gas-phase reaction Si(allyl)(NMe2)3 → Si(NMe2)3 + allyl by ωB97M(2)//PBE0-D3(BJ) (remark: not checked against measurements) → bond-breaking enthalpy at 298 K 327.1 kJ mol⁻¹